DFT results

1. Ag₂Ga₂SeSTe₂ (space group No. 5), +0.5% equibiaxial strain in (001): HSE06 volume 27 Å³ per atom
2. Au6Bi3Te2Se (space group Cm): PBEsol lowest optical phonon at the zone centre (negative if imaginary) 33.99 cm⁻¹
3. K₂NaAlF₆ (space group No. 225): HSE06@PBE calculated band gap 9.5 eV
4. HfTi₂InC (space group No. 123): PBEsol volume 16 Å³ per atom
5. SnAg₄In₃ (space group No. 187): rVV10 (remark: doubtful) density of states within about 0.2 eV of the Fermi level 0.435 states/eV per atom
6. Zr4Mo4Al3Ga (space group Amm2), -1.2% biaxial strain in the (001) plane: r2SCAN (remark: without LO-TO splitting) top optical phonon 372 cm⁻¹
7. CaGeCl₄ (space group No. 12): rVV10 volume 27 Å³ per atom
8. YZn3Al4 (space group P4/mmm): r2SCAN resistivity at 300 K 12 μΩ cm
9. ZrSeTe (space group No. 164): rVV10 calculated band gap 0.0 eV
10. WAu₅ (space group No. 65): r2SCAN+rVV10 energy of formation 0.4 eV per atom
11. ZnIn₂ZrN₄ (space group No. 82): GW (G0W0@HSE06) calculated band gap 2.6 eV
12. SrCaAg₃In (space group No. 8): HSE12s volume 26 Å³ per atom